According to PET-OMAD-S (machine-learned potential), Sr5Cl2Br8 (space group P4/n) has a bulk modulus of 29 GPa.

According to DFT-LDA, rhombohedral SnPbSi6 (space group R3m) (at the lattice parameters of SnGeSi6) has a bulk modulus of 102 GPa.

According to PET-OMAD-S (machine-learned potential), Pb4SiGe5 (space group Imm2) has a bulk modulus of 45 GPa.

At the MACE-MPA-0 (machine-learned potential) level, monoclinic BeHg2Zn2O5 (space group C2/m) shows a bulk modulus of 65 GPa.

According to DFT (PBE), cubic W3Al (space group Pm-3n) has a bulk modulus of 253 GPa.

At the PET-OMat-S (machine-learned potential) level, monoclinic FeNiP (space group Pm) shows a bulk modulus of 200 GPa.

According to PET-MAD-S 1.6+D3(BJ) (machine-learned potential), rhombohedral Al4TeSe2S (space group R3m) has a bulk modulus of 29 GPa.

At the DFT (PBEsol) level, MgLi (space group Pm-3m) (on the lattice of MgAg) shows a bulk modulus of 40 GPa.

At the MACE-MPA-0 (machine-learned potential) level, trigonal YGa2N3 (space group P-3m1) shows a bulk modulus of 164 GPa.

According to PET-OMat-S (machine-learned potential), orthorhombic CdMgF4 (space group Cmmm) has a bulk modulus of 84 GPa.

At the PET-OMat-S+D3(BJ) (machine-learned potential) level, tetragonal TaNb2AsO10 (space group P-4) shows a bulk modulus of 49 GPa.

At the DFT (PBE) level, tetragonal ZrSiO (space group P4/nmm) shows a bulk modulus of 173 GPa.